Relaxed structures from a DFT study of C2H5 adsorbed on Al-terminated Al3Ti(110) precovered with 10.7 C per nm²

They can include metastable forms and reference structures, such as a clean host or a free molecule. Learned potentials proposed many of the starting structures, and made any amorphous part.

A slab (Al66C17H5Ti18), relaxed in rev-vdW-DF2 with the first 48 atoms held:
106
Lattice="10.842 0 0 -2.7105 12.9145 0 0 0 27.5" pbc="T T F"
Al 1.355 2.152 6
Al 4.066 2.152 6
Al 6.776 2.152 6
Al 9.487 2.152 6
Al -1.355 6.457 6
Al 1.355 6.457 6
Al 4.066 6.457 6
Al 6.776 6.457 6
Al -1.355 10.762 6
Al 1.355 10.762 6
Al 4.066 10.762 6
Al 6.776 10.762 6
Al 0 0 7.355
Ti 2.711 0 7.355
Al 5.421 0 7.355
Ti 8.132 0 7.355
Ti 0 4.305 7.355
Al 2.71 4.305 7.355
Ti 5.421 4.305 7.355
Al 8.132 4.305 7.355
Al 0 8.61 7.355
Ti 2.711 8.61 7.355
Al 5.421 8.61 7.355
Ti 8.131 8.61 7.355
Al 1.355 2.152 8.71
Al 4.066 2.152 8.71
Al 6.776 2.152 8.71
Al 9.487 2.152 8.71
Al -1.355 6.457 8.71
Al 1.355 6.457 8.71
Al 4.066 6.457 8.71
Al 6.776 6.457 8.71
Al -1.355 10.762 8.71
Al 1.355 10.762 8.71
Al 4.066 10.762 8.71
Al 6.776 10.762 8.71
Ti 0 0 10.066
Al 2.711 0 10.066
Ti 5.421 0 10.066
Al 8.132 0 10.066
Al 0 4.305 10.066
Ti 2.71 4.305 10.066
Al 5.421 4.305 10.066
Ti 8.132 4.305 10.066
Ti 0 8.61 10.066
Al 2.711 8.61 10.066
Ti 5.421 8.61 10.066
Al 8.131 8.61 10.066
Al 6.661 2.068 11.305
Al 4.064 2.244 11.333
Al -1.452 10.755 11.297
Al 6.67 10.829 11.326
Al 9.409 6.485 11.363
Al 1.283 10.765 11.39
Al 3.998 10.787 11.397
Al 1.411 2.075 11.47
Al 9.371 2.107 11.522
Al 1.31 6.337 11.513
Al 6.666 6.535 11.49
Al 3.996 6.595 11.542
C 9.449 4.23 11.636
Al 4.896 0.072 12.623
Ti 5.738 4.219 12.708
Al -0.191 8.588 12.729
Ti 8.053 8.918 12.763
Ti 5.078 12.846 12.819
Al 7.772 12.904 12.844
Al 2.736 4.277 12.866
C 3.294 1.291 13.008
Al 5.265 8.728 13.048
Ti 0.024 3.839 13.148
Ti -0.397 12.382 13.146
C 9.157 7.238 13.201
Ti 2.588 9.195 13.173
C -1.314 10.29 13.301
Al 8.383 4.772 13.408
C 9.211 1.491 13.491
C 1.18 5.454 13.493
C 6.669 5.799 13.524
C 3.86 7.411 13.52
C 4.363 10.588 13.501
C 1.455 11.249 13.527
Al 7.42 2.268 13.933
C 4.276 4.09 14.113
C 6.132 0.735 14.222
Al 1.823 1.927 14.219
Al 4.642 2.16 14.241
C 6.808 8.887 14.322
Al 4.878 5.958 14.415
Al -0.343 6.503 14.402
Al 2.235 6.849 14.391
C 0.935 8.295 14.432
Al 6.191 10.739 14.404
C 0.906 0.15 14.475
Al 7.634 7.144 14.601
Al 3.127 11.696 14.578
Al 0.281 10.129 14.75
Al -2.123 11.158 15.021
Al 10.262 1.351 15.158
C 9.659 1.506 17.026
H 8.794 0.828 17.156
H 9.27 2.525 17.197
H 0.305 0.148 17.901
C -0.083 1.17 18.045
H 0.775 1.855 17.955
H 10.395 1.236 19.083

A slab (Al66C17H5Ti18), relaxed in rev-vdW-DF2 with the first 48 atoms held:
106
Lattice="10.842 0 0 -2.7105 12.9145 0 0 0 27.5" pbc="T T F"
Al 1.355 2.152 6
Al 4.066 2.152 6
Al 6.776 2.152 6
Al 9.487 2.152 6
Al -1.355 6.457 6
Al 1.355 6.457 6
Al 4.066 6.457 6
Al 6.776 6.457 6
Al -1.355 10.762 6
Al 1.355 10.762 6
Al 4.066 10.762 6
Al 6.776 10.762 6
Al 0 0 7.355
Ti 2.711 0 7.355
Al 5.421 0 7.355
Ti 8.132 0 7.355
Ti 0 4.305 7.355
Al 2.71 4.305 7.355
Ti 5.421 4.305 7.355
Al 8.132 4.305 7.355
Al 0 8.61 7.355
Ti 2.711 8.61 7.355
Al 5.421 8.61 7.355
Ti 8.131 8.61 7.355
Al 1.355 2.152 8.71
Al 4.066 2.152 8.71
Al 6.776 2.152 8.71
Al 9.487 2.152 8.71
Al -1.355 6.457 8.71
Al 1.355 6.457 8.71
Al 4.066 6.457 8.71
Al 6.776 6.457 8.71
Al -1.355 10.762 8.71
Al 1.355 10.762 8.71
Al 4.066 10.762 8.71
Al 6.776 10.762 8.71
Ti 0 0 10.066
Al 2.711 0 10.066
Ti 5.421 0 10.066
Al 8.132 0 10.066
Al 0 4.305 10.066
Ti 2.71 4.305 10.066
Al 5.421 4.305 10.066
Ti 8.132 4.305 10.066
Ti 0 8.61 10.066
Al 2.711 8.61 10.066
Ti 5.421 8.61 10.066
Al 8.131 8.61 10.066
Al 6.627 2.071 11.316
Al 9.409 6.496 11.344
Al -1.443 10.76 11.253
Al 4.019 2.222 11.362
Al 1.297 10.748 11.399
Al 4.003 10.794 11.393
Al 6.676 10.836 11.357
Al 1.381 2.058 11.471
Al 9.326 2.129 11.521
Al 1.33 6.263 11.533
Al 6.662 6.576 11.501
Al 4.006 6.604 11.577
C 9.453 4.227 11.653
Al 4.861 0.065 12.637
Al 10.539 0.078 12.707
Ti 5.788 4.268 12.734
Al -0.106 8.47 12.716
Ti 8.132 8.881 12.695
Ti 5.092 12.879 12.818
Al 2.728 4.174 12.938
C 3.208 1.24 13.094
Al 5.38 8.782 13.127
Ti -0.016 3.794 13.201
C 9.167 7.158 13.239
Ti 2.636 9.178 13.168
C -1.184 10.153 13.169
Ti -0.392 12.265 13.206
Al 8.43 4.966 13.407
C 9.208 1.472 13.488
C 1.203 5.386 13.531
C 3.942 7.441 13.549
C 4.34 10.549 13.487
C 6.661 5.919 13.572
C 1.478 11.21 13.556
Al 7.439 2.324 13.913
C 4.318 4.082 14.12
C 6.121 0.764 14.198
Al 4.615 2.154 14.231
Al 1.597 1.719 14.279
Al 2.3 6.805 14.372
C 0.987 8.228 14.427
C 7.04 9.196 14.449
Al 4.888 5.952 14.469
Al -0.286 6.492 14.459
C -1.951 12.777 14.458
Al 5.956 10.871 14.598
Al 3.145 11.716 14.591
Al 7.64 7.28 14.688
Al 0.316 10.044 14.759
Al -2.196 10.723 14.821
Al 9.761 0.439 15.169
C 9.442 1.106 17.001
H 9.862 2.127 17.06
H 8.354 1.214 17.163
H 0.305 0.094 17.945
C 10.06 0.212 18.087
H 6.914 12.114 18.074
H 9.906 0.62 19.099

A slab (Al66C17H5Ti18), relaxed in rev-vdW-DF2 with the first 48 atoms held:
106
Lattice="10.842 0 0 -2.7105 12.9145 0 0 0 27.5" pbc="T T F"
Al 1.355 2.152 6
Al 4.066 2.152 6
Al 6.776 2.152 6
Al 9.487 2.152 6
Al -1.355 6.457 6
Al 1.355 6.457 6
Al 4.066 6.457 6
Al 6.776 6.457 6
Al -1.355 10.762 6
Al 1.355 10.762 6
Al 4.066 10.762 6
Al 6.776 10.762 6
Al 0 0 7.355
Ti 2.711 0 7.355
Al 5.421 0 7.355
Ti 8.132 0 7.355
Ti 0 4.305 7.355
Al 2.71 4.305 7.355
Ti 5.421 4.305 7.355
Al 8.132 4.305 7.355
Al 0 8.61 7.355
Ti 2.711 8.61 7.355
Al 5.421 8.61 7.355
Ti 8.131 8.61 7.355
Al 1.355 2.152 8.71
Al 4.066 2.152 8.71
Al 6.776 2.152 8.71
Al 9.487 2.152 8.71
Al -1.355 6.457 8.71
Al 1.355 6.457 8.71
Al 4.066 6.457 8.71
Al 6.776 6.457 8.71
Al -1.355 10.762 8.71
Al 1.355 10.762 8.71
Al 4.066 10.762 8.71
Al 6.776 10.762 8.71
Ti 0 0 10.066
Al 2.711 0 10.066
Ti 5.421 0 10.066
Al 8.132 0 10.066
Al 0 4.305 10.066
Ti 2.71 4.305 10.066
Al 5.421 4.305 10.066
Ti 8.132 4.305 10.066
Ti 0 8.61 10.066
Al 2.711 8.61 10.066
Ti 5.421 8.61 10.066
Al 8.131 8.61 10.066
Al 6.699 10.72 11.212
Al 1.311 2.148 11.341
Al -1.241 10.72 11.269
Al 3.995 2.121 11.406
Al 6.763 2.084 11.359
Al 9.402 6.562 11.447
Al 4.076 10.804 11.367
Al 1.415 10.883 11.405
Al 1.282 6.405 11.519
Al 6.651 6.43 11.457
Al 3.978 6.569 11.522
Al 9.451 1.993 11.63
C 9.482 4.386 11.557
Ti 5.394 4.113 12.723
Al -0.06 8.663 12.84
Ti 8.148 9.026 12.842
Al 8.171 12.257 12.788
Ti -0.007 12.76 12.845
Al 5.376 0.234 12.859
Al 5.321 8.629 12.903
Ti 2.707 9.112 12.946
Ti 5.449 12.561 12.93
Ti 0.011 3.865 13.028
Al 2.672 4.458 13.043
Al 8.205 4.274 13.138
C -1.55 7.427 13.272
C -1.363 10.582 13.331
C 3.958 1.531 13.412
C 6.719 5.594 13.378
C 4.416 10.474 13.397
C 1.103 5.61 13.516
C 3.83 7.387 13.487
C 1.55 11.524 13.459
C 9.18 2.58 13.775
Al 7.251 1.95 14.11
Al 2.185 2.151 14.11
C 1.178 0.515 14.185
C 6.78 8.713 14.304
C 4.2 4.331 14.359
Al -0.643 6.1 14.351
Al 4.992 6.1 14.392
Al 2.098 7.036 14.4
Al 7.676 6.972 14.43
C 1.255 8.783 14.382
C 6.86 12.199 14.523
Al 10.199 1.145 14.567
Al 6.067 10.45 14.557
Al 3.109 11.262 14.638
Al 0.287 10.477 14.673
Al 4.853 2.549 14.876
Al -1.941 11.655 15.144
C 3.27 11.309 16.61
H 5.43 10.908 16.743
H 4.412 9.427 16.751
H 3.364 12.353 16.952
C 4.465 10.474 17.092
H 2.342 10.92 17.062
H 4.564 10.45 18.19

A slab (Al66C17H5Ti18), relaxed in rev-vdW-DF2 with the first 48 atoms held:
106
Lattice="10.842 0 0 -2.7105 12.9145 0 0 0 27.5" pbc="T T F"
Al 1.355 2.152 6
Al 4.066 2.152 6
Al 6.776 2.152 6
Al 9.487 2.152 6
Al -1.355 6.457 6
Al 1.355 6.457 6
Al 4.066 6.457 6
Al 6.776 6.457 6
Al -1.355 10.762 6
Al 1.355 10.762 6
Al 4.066 10.762 6
Al 6.776 10.762 6
Al 0 0 7.355
Ti 2.711 0 7.355
Al 5.421 0 7.355
Ti 8.132 0 7.355
Ti 0 4.305 7.355
Al 2.71 4.305 7.355
Ti 5.421 4.305 7.355
Al 8.132 4.305 7.355
Al 0 8.61 7.355
Ti 2.711 8.61 7.355
Al 5.421 8.61 7.355
Ti 8.131 8.61 7.355
Al 1.355 2.152 8.71
Al 4.066 2.152 8.71
Al 6.776 2.152 8.71
Al 9.487 2.152 8.71
Al -1.355 6.457 8.71
Al 1.355 6.457 8.71
Al 4.066 6.457 8.71
Al 6.776 6.457 8.71
Al -1.355 10.762 8.71
Al 1.355 10.762 8.71
Al 4.066 10.762 8.71
Al 6.776 10.762 8.71
Ti 0 0 10.066
Al 2.711 0 10.066
Ti 5.421 0 10.066
Al 8.132 0 10.066
Al 0 4.305 10.066
Ti 2.71 4.305 10.066
Al 5.421 4.305 10.066
Ti 8.132 4.305 10.066
Ti 0 8.61 10.066
Al 2.711 8.61 10.066
Ti 5.421 8.61 10.066
Al 8.131 8.61 10.066
Al -1.293 10.71 11.217
Al 4.136 10.704 11.207
Al 1.381 10.706 11.348
Al 4.067 2.216 11.351
Al 9.489 2.196 11.4
Al 1.331 6.419 11.407
Al 6.683 6.452 11.369
Al 6.82 10.737 11.364
Al 1.405 2.138 11.468
Al 6.776 2.077 11.453
C 9.439 4.363 11.532
Al 4.007 6.633 11.52
Al 9.407 6.633 11.554
Ti 5.521 4.216 12.698
Al 0.216 8.426 12.826
Al 5.604 8.502 12.789
Al 1.589 12.863 12.756
Al 7.006 12.89 12.829
C 8.296 1.422 12.936
Ti 0.12 4.199 12.885
Al 2.725 4.498 12.94
C 2.83 1.316 12.961
Ti 4.243 12.635 13.086
Al 8.156 4.419 13.191
Ti -1.205 12.59 13.164
Ti 3.058 9.484 13.34
C 6.684 5.793 13.37
Ti 8.532 9.493 13.382
C 1.238 5.82 13.465
C -1.431 7.491 13.521
C 3.989 7.539 13.499
Al 1.443 2.196 14.154
Al 4.16 2.246 14.236
C 4.24 4.201 14.223
C 5.52 0.786 14.299
Al 6.938 2.174 14.253
Al 7.617 7.207 14.304
C 1.402 8.955 14.318
C 6.824 8.977 14.265
C 4.048 10.941 14.322
C 0.078 0.785 14.412
C 9.679 4.191 14.444
Al 4.938 6.057 14.432
Al 2.238 7.205 14.369
C -1.378 10.927 14.433
Al 9.492 2.216 14.53
Al -0.493 6.058 14.542
Al 0.523 10.636 14.713
Al 5.938 10.655 14.69
Al 2.648 11.974 15.281
Al 8.052 11.96 15.364
C 7.978 2.081 16.145
H 7.528 1.112 16.432
H 9.014 1.972 16.554
H 7.811 4.202 16.618
H 6.259 3.341 16.701
C 7.338 3.253 16.914
H 7.444 3.139 18.004

A slab (Al66C17H5Ti18), relaxed in rev-vdW-DF2 with the first 48 atoms held:
106
Lattice="10.842 0 0 -2.7105 12.9145 0 0 0 27.5" pbc="T T F"
Al 1.355 2.152 6
Al 4.066 2.152 6
Al 6.776 2.152 6
Al 9.487 2.152 6
Al -1.355 6.457 6
Al 1.355 6.457 6
Al 4.066 6.457 6
Al 6.776 6.457 6
Al -1.355 10.762 6
Al 1.355 10.762 6
Al 4.066 10.762 6
Al 6.776 10.762 6
Al 0 0 7.355
Ti 2.711 0 7.355
Al 5.421 0 7.355
Ti 8.132 0 7.355
Ti 0 4.305 7.355
Al 2.71 4.305 7.355
Ti 5.421 4.305 7.355
Al 8.132 4.305 7.355
Al 0 8.61 7.355
Ti 2.711 8.61 7.355
Al 5.421 8.61 7.355
Ti 8.131 8.61 7.355
Al 1.355 2.152 8.71
Al 4.066 2.152 8.71
Al 6.776 2.152 8.71
Al 9.487 2.152 8.71
Al -1.355 6.457 8.71
Al 1.355 6.457 8.71
Al 4.066 6.457 8.71
Al 6.776 6.457 8.71
Al -1.355 10.762 8.71
Al 1.355 10.762 8.71
Al 4.066 10.762 8.71
Al 6.776 10.762 8.71
Ti 0 0 10.066
Al 2.711 0 10.066
Ti 5.421 0 10.066
Al 8.132 0 10.066
Al 0 4.305 10.066
Ti 2.71 4.305 10.066
Al 5.421 4.305 10.066
Ti 8.132 4.305 10.066
Ti 0 8.61 10.066
Al 2.711 8.61 10.066
Ti 5.421 8.61 10.066
Al 8.131 8.61 10.066
Al -1.271 10.747 11.241
Al 6.713 10.684 11.205
Al 6.766 2.123 11.318
Al 1.296 2.163 11.329
Al 4.003 2.131 11.434
Al 4.075 10.801 11.374
Al 1.422 10.875 11.411
Al 1.299 6.4 11.5
Al 6.715 6.471 11.496
Al 4.006 6.588 11.511
Al 9.419 6.724 11.495
C 9.517 4.678 11.552
Al 9.476 1.802 11.767
Ti 5.505 4.177 12.732
Al -0.055 8.807 12.652
Ti 8.104 8.979 12.733
Al 5.341 8.66 12.833
Al 8.124 12.171 12.823
Al 5.27 0.189 12.871
Al 8.187 4.176 12.923
Ti -0.029 12.68 12.924
Ti 0.011 3.987 12.963
Al 2.675 4.441 12.992
Ti 2.718 9.179 13.038
Ti 5.373 12.409 13.195
C -1.361 10.442 13.302
C 3.813 1.472 13.421
C 6.846 5.542 13.455
C 1.081 5.623 13.515
C 3.876 7.461 13.48
C 4.458 10.433 13.452
C 1.563 11.331 13.51
C 9.23 2.638 13.797
Al 2.036 2.111 14.083
C 1.127 0.424 14.189
Al 7.254 2.112 14.195
C 6.832 8.545 14.248
C 6.663 0.287 14.271
C 4.189 4.474 14.282
Al 2.233 6.951 14.349
Al 5.109 6.199 14.365
Al -0.372 6.789 14.428
C 0.916 8.433 14.377
Al 7.889 6.87 14.475
Al 10.156 1.08 14.571
C 6.936 12.049 14.612
Al 0.281 10.31 14.717
Al 6.14 10.284 14.657
Al 4.686 2.636 14.762
Al 3.202 11.432 14.752
Al -1.914 11.552 15.147
H 4.99 9.543 16.496
C 3.206 10.821 16.647
H 2.515 9.975 16.807
H 5.337 11.255 16.975
C 4.622 10.419 17.082
H 2.843 11.643 17.288
H 4.696 10.082 18.131

A slab (Al66C15Ti18), relaxed in rev-vdW-DF2 with the first 48 atoms held:
99
Lattice="10.842 0 0 -2.7105 12.9145 0 0 0 27.5" pbc="T T F"
Al 1.355 2.152 6
Al 4.066 2.152 6
Al 6.776 2.152 6
Al 9.487 2.152 6
Al -1.355 6.457 6
Al 1.355 6.457 6
Al 4.066 6.457 6
Al 6.776 6.457 6
Al -1.355 10.762 6
Al 1.355 10.762 6
Al 4.066 10.762 6
Al 6.776 10.762 6
Al 0 0 7.355
Ti 2.711 0 7.355
Al 5.421 0 7.355
Ti 8.132 0 7.355
Ti 0 4.305 7.355
Al 2.71 4.305 7.355
Ti 5.421 4.305 7.355
Al 8.132 4.305 7.355
Al 0 8.61 7.355
Ti 2.711 8.61 7.355
Al 5.421 8.61 7.355
Ti 8.131 8.61 7.355
Al 1.355 2.152 8.71
Al 4.066 2.152 8.71
Al 6.776 2.152 8.71
Al 9.487 2.152 8.71
Al -1.355 6.457 8.71
Al 1.355 6.457 8.71
Al 4.066 6.457 8.71
Al 6.776 6.457 8.71
Al -1.355 10.762 8.71
Al 1.355 10.762 8.71
Al 4.066 10.762 8.71
Al 6.776 10.762 8.71
Ti 0 0 10.066
Al 2.711 0 10.066
Ti 5.421 0 10.066
Al 8.132 0 10.066
Al 0 4.305 10.066
Ti 2.71 4.305 10.066
Al 5.421 4.305 10.066
Ti 8.132 4.305 10.066
Ti 0 8.61 10.066
Al 2.711 8.61 10.066
Ti 5.421 8.61 10.066
Al 8.131 8.61 10.066
Al 6.615 2.066 11.315
Al 9.415 6.496 11.35
Al -1.414 10.822 11.288
Al 6.697 10.831 11.349
Al 1.353 2.074 11.413
Al 3.994 2.16 11.381
Al 1.303 10.732 11.4
Al 4.01 10.78 11.373
Al 9.327 2.122 11.524
Al 1.34 6.267 11.529
Al 6.671 6.57 11.511
Al 4.017 6.594 11.58
C 9.45 4.223 11.651
Al 10.577 0.054 12.7
Ti 5.792 4.251 12.733
Al -0.079 8.472 12.742
Ti 8.166 8.872 12.683
Al 2.145 12.909 12.651
Ti 5.068 12.857 12.795
Al 2.751 4.164 12.92
Al 5.415 8.779 13.108
C 3.219 1.135 13.152
Ti 0.013 3.797 13.174
C 9.191 7.161 13.245
Ti 2.659 9.167 13.172
C -1.17 10.156 13.176
Al 8.437 4.933 13.42
C 4.394 10.559 13.441
C 9.204 1.437 13.492
C 1.23 5.375 13.518
Ti -0.313 12.117 13.505
C 6.678 5.907 13.582
C 3.974 7.435 13.554
C 1.551 11.1 13.594
Al 7.444 2.303 13.921
C 4.329 4.042 14.12
C 6.156 0.72 14.166
Al 1.562 1.68 14.204
Al 4.638 2.107 14.213
Al 2.331 6.78 14.373
Al 4.9 5.926 14.476
Al -0.272 6.458 14.457
C 1 8.179 14.457
C 7.075 9.209 14.49
C -2.016 12.744 14.515
Al 3.199 11.676 14.639
Al 7.664 7.27 14.687
Al 5.894 10.811 14.699
Al -2.218 10.667 14.808
Al 0.395 9.973 14.879
Al 9.673 0.272 15.084
